Compound & Symmetry & Theory & Theoretical k-mesh bandgap (can be wider than the actual bandgap, values under 0.1 eV given as 0) [eV] \\
\hline
CoAl$_{2}$CrO$_{6}$ & R3, No. 146 & PBE+U & 2.40 \\
GdZrPt6 & P63/mmc & PBE+U & 0.00 \\